Simulation summary

Formula	Symmetry	Case	Method	Remark	Substitution energy [eV]
ordered In0.5Ga0.5P0.75As0.25	Cm	substitutional lead impurity at the indium site (next to 4 P), 1/8 substitution	rev-vdW-DF2	doubtful: it includes the strain energy of another functional's geometry	1.4
A15 Mo3Ir	-	substitutional zinc impurity at the molybdenum site, 1/24 substitution	HSE06	doubtful: the cells may differ in a second way, such as a distortion that only some of them made, so their differences needn't come from the stated change	-0.1
alpha-BiSeO3Cl	-	substitutional aluminum impurity at the selenium site, 1/4 substitution	PBEsol	doubtful	-2.1
Sr2ZrGeO6	Fm-3m	substitutional tin impurity at the germanium site, 1/4 substitution	HSE06	doubtful: it includes the strain energy of another functional's geometry	0.9
InSb	P3m1	Mo substituting for In, 1 in 18	PBEsol	doubtful	2.9
SrZn11	I41/amd	substitutional cadmium impurity at the zinc site (site 1 of 3), 1/22 substitution	PBEsol	-	0.0
melilite-type Ba2MgGe2O7	-	substitutional sulfur impurity at the oxygen site (next to 1 Ge), 1/14 substitution	r²SCAN	-	2.4
vysotskite (PdS)	P42/m	Bi substituting for Pd (site 3 of 3), 1 in 16	vdW-DF	doubtful: it includes the strain energy of another functional's geometry	0.5
PdNiGe	P4/nmm	substitutional aluminum impurity at the palladium site, 1/8 substitution	PET-OMat-S (machine-learned potential)	-	1.2
Mo4Ni3	Cmmm	substitutional manganese impurity at the molybdenum site (15-fold site), 1/16 substitution	r²SCAN+rVV10	doubtful: it includes the strain energy of another functional's geometry	-0.3
rock-salt ScN	Fm-3m	Y substituting for Sc, 1 in 27	PBEsol	-	1.0
Ca2Pd3AuSi4	P-4m2	substitutional copper impurity at the gold site, 1/4 substitution	rVV10	doubtful: it includes the strain energy of another functional's geometry	0.1
TaMo4CN4	P3m1	substitutional oxygen impurity at the carbon site, 1/4 substitution	HSE06	-	0.2
ZrPdAs	P31m	substitutional hafnium impurity at the zirconium site, 1/9 substitution	PET-OMat-S (machine-learned potential)	-	0.4
pyrite-type PtN2	-	substitutional tantalum impurity at the platinum site, 1/8 substitution	PBEsol	-	0.0
chalcopyrite CdGeP2	I-42d	substitutional tantalum impurity at the germanium site, 1/8 substitution	PET-OMat-S (machine-learned potential)	-	0.3